DFT results

Within DFT-HSE06, 2H-BaNiO3 (space group P6_3/mmc, no. 194) (+2% biaxial strain in the (11-20) plane) is found to have a lattice constant a of 5.714 Å, a lattice constant c of 4.874 Å, a density of 5.975 g/cm³, a mean distance to the nearest neighbour of 2.055 Å, a shortest distance from Ni to its first shell of neighbours of 1.868 Å and a longest distance from Ni to its first shell of neighbours of 1.869 Å. When unstrained BaNiO3 (hexagonal, P63/mmc) is measured, a = 5.635, c = 4.804 Å (powder X-ray diffraction).

Within PBEsol+SOC, Co6PtPd (space group P4/mmm) is found to have a magnetic moment of 1.37 μB per atom.

Within PBEsol+D3, CsBe4As3 (space group P4/mmm, no. 123) (+3% uniaxial strain along [001]) is found to have a calculated smallest direct gap of 0.651 eV.

CdAuF5 (space group P-1, no. 2) (-1.5% biaxial strain in the (001) plane) was studied in DFT-PBEsol, where its calculated smallest direct gap equals 2.389 eV.

Within DFT-HSE06, Cr6AgSe8 (space group R-3, no. 148) is found to have a volume of 18.3 Å³ per atom.

ordered Cd0.2Zn0.8S0.4Se0.6 (space group Imm2, no. 44) was studied in DFT-r2SCAN, where its lattice constant a equals 3.974 Å, its lattice constant b equals 3.991 Å, its lattice constant c equals 28.41 Å, its density equals 4.974 g/cm³ and its mean distance to the nearest neighbour equals 2.413 Å.

Within DFT-HSE06, Mn3IrRhSe8 (space group Cm, no. 8) (at 4 GPa) (remark: not the ground state) is found to have a magnetic moment of 0.85 μB per atom.

Within DFT-HSE06, Cu3SbSe4 (space group I-42m) (-1% uniaxial strain along [001]) is found to have a density of states within about 0.2 eV of the Fermi level of 0.060 states/eV per atom.

Within DFT-r2SCAN, LiGeP (space group P6_3mc, no. 186) is found to have a formation energy of -0.36 eV per atom.

Within PET-OMat-S (machine-learned potential), LaAuZnSb2 (space group P3m1, no. 156) is found to have a bulk modulus of 50 GPa.

Within HSE06+BSE, CsHgN3O6 (space group R3) (-3% biaxial strain in the (0001) plane) is found to have a binding energy of the lowest direct exciton of 1.998 eV and an energy of the lowest bright exciton of 2.906 eV.

Within DFT (LDA), Hf2WV2Se10 (space group P-3m1, no. 164) (remark: doubtful) is found to have an elastic constant C44 of 26.64 GPa, a magnetocrystalline anisotropy (positive for an easy axis) of -0.012 meV/atom, a magnetocrystalline anisotropy per volume (positive for an easy axis) of -0.095 MJ/m³, an orbital moment of the most magnetic element of -0.004 μB and a Poisson's ratio (Hill average) of 0.198.

L12 Pt3Sn (space group Pm-3m, no. 221) was studied in DFT (LDA), where its density of states within about 0.2 eV of the Fermi level equals 0.300 states/eV per atom and its mean Fermi velocity equals 3.150 10⁵ m/s.

Within SevenNet-0 (machine-learned potential), Ag2CuSiO4 (space group I-4, no. 82) is found to have a volume of 13.3 Å³ per atom.

Within DFT-HSE06, Cr3Si-type Mo3Al (+2.25% biaxial strain in the (111) plane) is found to have a calculated band gap of 0.00 eV. Measurements on unstrained Mo3Al (A15, Pm-3n) find a band gap of 0 eV (a metal, no gap).

Within DFT-HSE06, K2CdGeSe3S (space group P2, no. 3) is found to have a volume of 27.6 Å³ per atom.